Computed values

Pd<sub>6</sub>FeTi in P4/mmm by DFT-r2SCAN -> magnetisation 0.46 T, spin polarisation at Fermi level -20 %
AlNi<sub>16</sub>Y<sub>2</sub> in R3m by DFT-r2SCAN -> magnetisation 0.31 T, spin polarisation at Fermi level -64 %
Co<sub>2</sub>FeScSb<sub>2</sub> in Pmn2<sub>1</sub> by DFT-r2SCAN -> magnetisation 0.34 T, spin polarisation at Fermi level 96 %
ZnRu<sub>2</sub>Cr in P4/mmm by DFT-r2SCAN -> magnetisation 0.20 T, spin polarisation at Fermi level 56 %
NpCu<sub>2</sub>Tl<sub>2</sub>S<sub>4</sub> in C2/m by DFT-r2SCAN -> magnetisation 0.17 T
Mn<sub>4</sub>LaSr<sub>3</sub>O<sub>10</sub> in Pm by r2SCAN+U -> magnetisation 0.010 T, spin polarisation at Fermi level -6 %
NpNa<sub>3</sub>Ge<sub>2</sub>Te<sub>6</sub> in C2/m by r2SCAN+rVV10 -> magnetisation 0.088 T, spin polarisation at Fermi level -26 %
NpAg<sub>3</sub>F<sub>8</sub> in I4/mmm by DFT-r2SCAN -> magnetisation 0.13 T, spin polarisation at Fermi level 100 %